Formula, Space group, Case, Theory, Remark, Result
TiZr2N, Immm, "neutral interstitial H atom, supercell size: 36 atoms", HISS, -, DOS within ~0.4 eV of EF 0.399 states/eV per atom
Ti3NbMn4, Pmmm, -, HSE06, -, formation enthalpy 0.6 eV atom⁻¹
ordered Zr0.5Ti0.5FeH, C2/m, -, r2SCAN+rVV10, "doubtful: the cells may be in different spin or electronic states, so their differences needn't come from the stated change", DOS within ~0.4 eV of EF 0.571 states/eV per atom; ΔH_mix relative to TiFeH (Pmma) and ZrFeH (Pmma) 89.95 meV atom⁻¹
antifluorite lithia, -, "Li-site Hg, 1 out of 32", DD-r2SCANH, -, calculated electronic gap between occupied and empty levels 3.147 eV; net spin magnetisation per cell 1 μB; highest spin magnetic moment among all atomic sites 0.166 μB